First-principles data

The H interstitial in tetragonal CdHgMg2Se4 (#121) was studied in r²SCAN+rVV10, against HSE06's band edges, where its depth of the defect's deepest level from the nearer band edge equals 0.25 eV, its position of the defect's donor level below E_CBM equals 0.25 eV, its acceptor ionisation energy (EA − EV) equals 1.73 eV and its formation energy of interstitial H⁺ with the Fermi level at the valence band maximum equals 0.24 eV.

rhombohedral Ni3Nb2Si (#166) was studied in r²SCAN, where its calculated density equals 8.36 g/cm³, its energy relative to the most stable decomposition products equals 4 meV/atom, its cohesive energy Ec equals 5.76 eV/atom and its DOS at the Fermi level equals 0.54 per eV per atom.